Computed values

compound, symmetry, system, theory, workfunction [eV]
calcium manganese ruthenium silicide (CaMnRuSi2), I-4m2, "(100) surface, 6.0 Å film", HSE06, 3.99